Simulation summary

compound & space group & functional & result \\
\hline
hexagonal CrNi$_6$Ti & #187 & DFT-r2SCAN & shear modulus 87.0 GPa; Young's modulus 229 GPa; Poisson ratio 0.31; density 8.39 g/cm³; hydrostatic bulk modulus 204 GPa; universal anisotropy index 0.31 \\
RbCu2RhCl8 & P-3 & r2SCAN+rVV10 shifted to the HSE06 gap & refractive index at 589 nm (across c) 2.01; refractive index at 589 nm (along c) 2.27 \\
triclinic AgLa$_2$O$_6$Pd & #2 & DFT-HSE06 & calculated least direct gap 1.29 eV \\
β1-divanadium hydride & - & DFT-r2SCAN & field gradient Vzz (V) 0.38 ×10²¹ V/m²; field gradient's asymmetry (V) 0.12; quadrupole coupling size (V) 0.482 MHz; highest NQR line (V) 0.103 MHz; field gradient Vzz (H) 1.22 ×10²¹ V/m²; field gradient's asymmetry (H) 0.01 \\
orthorhombic Ba$_2$LaMnTe$_5$ & #36 & r2SCAN+rVV10 & band centre from the valence band top (filled shells, Mn 3d) -2.92 eV; electrons per atom (filled shells, Te 5s) 1.8; band centre from the valence band top (filled shells, Te 5s) -10.12 eV; electrons per atom (filled shells, Te 5p) 4.9; band centre from the valence band top (filled shells, Te 5p) -1.69 eV \\
orthorhombic Fe$_4$Ge$_2$Lu & #58 & DFT-r2SCAN & elastic constant (C44) 53.1 GPa; elastic constant (C55) 102 GPa; elastic constant (C66) 77.9 GPa \\
rhombohedral Fe$_2$GaNi$_2$ & #166 & DFT-r2SCAN & colour CIELAB (L*) 79; colour CIELAB (a*) -1; colour CIELAB (b*) 1; colour CIELAB (C*) 2 \\
trigonal AlSiW & #153 & DFT-r2SCAN & electrons per atom (filled shells, W 5d) 5.4; band centre from the Fermi level (filled shells, W 5d) -2.76 eV; electrons per atom (filled shells, Al 3p) 2.1; band centre from the Fermi level (filled shells, Al 3p) -4.65 eV; electrons per atom (filled shells, Si 3p) 2.8; band centre from the Fermi level (filled shells, Si 3p) -4.31 eV \\
tetragonal Ba$_3$S$_5$Si & #140 & r2SCAN+SOC & r2SCAN gap with the coupling 2.58 eV \\
monoclinic Ir$_2$LaSn$_2$ & #11 & DFT-r2SCAN & states at the Fermi level 0.64 per eV per atom \\
tetragonal CIn$_2$Ni$_6$ & #123 & DFT-r2SCAN & bulk modulus 177 GPa \\
tetragonal As$_2$CaNiV & #119 & DFT-r2SCAN & shear modulus 25.3 GPa; Young's modulus 68.0 GPa; Poisson ratio 0.34; density 5.41 g/cm³; hydrostatic bulk modulus 68.9 GPa; universal anisotropy index 2.3 \\